r2SCAN+rVV10+SOC predicts that Ti2NbZn in I4/mmm has a density of states within about 0.4 eV of the Fermi level of 0.945 states/eV per atom.
vdW-DF2 gives Pb at the In position in orthorhombic InGeI3 in Cmcm, orthorhombic (substituted fraction x = 1/6) (remark: doubtful) a net spin moment of the cell of 0.003 μB and a largest spin moment on one atom of 0.000 μB.
r2SCAN gives monoclinic HfTa3SiGe in C2, monoclinic a volume of 16.9 Å³/atom.
PET-MAD-S 1.6 (machine-learned potential) predicts that Ga at the Si position (site 1 of 2) in trigonal HfWSi2C4 in P3m1, trigonal (substituted fraction x = 1/8) has a substitution energy of 1.30 eV.
r2SCAN gives a (100)-oriented monoclinic Pb4STe3 surface in C2/m, monoclinic (slab thickness = 7.3 Å) a surface energy of 0.59 J/m2.
HSE06 gives F at the O position (4-fold site) in rhombohedral KVS2O8 in R-3, rhombohedral (substituted fraction x = 1/32) (remark: doubtful) a calculated widest gap near the Fermi level of 2.229 eV.
PET-OMat-S (machine-learned potential) predicts that the (11-20) surface of Bi2AsS in R-3m (6.0 Å film) has a surface energy of 0.47 J/m2.
vdW-DF-cx gives rhombohedral PtSe in R-3m, rhombohedral a density of states within about 0.4 eV of the Fermi level of 0.518 states/eV per atom.
WC gives Mn at the Mg position in orthorhombic MgVO3 in Cmcm, orthorhombic (substituted fraction x = 1/6) a net spin moment of the cell of 11 μB and a largest spin moment on one atom of 4.388 μB.
PET-MAD-S 1.6 (machine-learned potential) gives trigonal Ta3MoGa2C2 in P3m1, trigonal a bulk modulus of 173 GPa.
r2SCAN+D3(BJ) gives a two-dimensional structure of monoclinic RhNbSe2Te2 in Pm, monoclinic (2-layer stack) a density of states within about 0.2 eV of the Fermi level of 0.123 states/eV per atom.
N12-SX gives Co at the Mg position in tetragonal Mg2FeO4 in I4_1/amd, tetragonal (substituted fraction x = 1/8) a net spin moment of the cell of 17 μB and a largest spin moment on one atom of 3.597 μB.
HSE06 predicts that a neutral U vacancy in monoclinic Cs2UO2Cl4 in C2/m, monoclinic (36-atom supercell) has a calculated widest gap near the Fermi level of 1.868 eV and a calculated gap between filled and empty levels of 1.059 eV.
Experiment gives Au2Al (phase not stated) a formation enthalpy of -25 kcal/mol, or -0.361 eV/atom (298 K). PBEsol predicts that MoSi2-type Au2Al in I4/mmm, tetragonal has a formation energy of -0.36 eV/atom.
r2SCAN predicts that P at the Ge position (next to 1 Ge and 3 Sn) in trigonal Sn5Ge7 in P3, trigonal (substituted fraction x = 1/21) has a lattice constant a of 7.381 Å, a lattice constant c of 7.039 Å, a mean distance from the doped site to its 4 nearest neighbours of 2.552 Å and a change in volume per atom of -0.287 %.
OFR2 predicts that tetragonal BaAu2Ga2 in P4/nmm, tetragonal has a density of states within about 0.4 eV of the Fermi level of 0.545 states/eV per atom.